DFT (LDA) run on K:Hf0.5Zr0.5O2 in the antipolar Pbca phase, 6.25 cation% K, with compensating V_O on 4.69% of O sites, cell and ions relaxed to zero stress, single Hf15Zr15K2O61 SQS cell (remark: not checked against measurements; a more distorted form of the stress-free polar phase is lower) finished: relative energy (polar Pca2_1 phase = 0) = -26.6 meV per formula unit
PBEsol ΔSCF on r²SCAN+rVV10 geometries run on bare Rh(111), O atom (bonded to C; O-C 1.15 Å; one of 2 alike) of intact adsorbed dicobalt hexacarbonyl tert-butylacetylene, coverage 1.01 per nm² (remark: not checked against measurements; partly dissociated, with a bond stretched by over 18%; at best metastable, as a reacted form is lower; a charge-transfer final state, so the main line may lie higher) finished: ΔEB(O 1s) + Φ(adsorbate-free surface), relative to gaseous Co2(CO)6(HC≡CtBu), O bonded to C = -2.11 eV
PBEsol (partly with r²SCAN force constants) + T-matrix and Boltzmann transport run on zincblende aluminum arsenide (space group No. 216), F in an interstitial position (F_i), -1 charge state, 1 × 10²⁰ defects per cm³, excluding phonon scattering by free carriers (remark: the same calculation in r2SCAN missed its lab check on dopants that give free carriers; the defect's scattering is probably a little low) finished: lattice contribution to the thermal conductivity at 200 K = 48.6 W/(m·K), lattice contribution to the thermal conductivity at 400 K = 27.3 W/(m·K), lattice contribution to the thermal conductivity at 600 K = 19.0 W/(m·K)
r²SCAN on r²SCAN+rVV10 geometries run on SiO2(101) (α-cristobalite, single SiOH: 4.9 nm⁻²), O atom (in ClHOSb; bonded to H and Sb; accepting an H bond from O, donating an H bond to O) of the adsorbed product of the step O-SbCl2* + H2O → O-SbCl(OH)* + HCl (earlier: SbCl3 binds at O-H and loses Cl as HCl), adsorbate coverage of 0.61 per nm² (remark: the product may have lower forms) finished: initial-state Bader charge of O (no core hole) = -1.26 e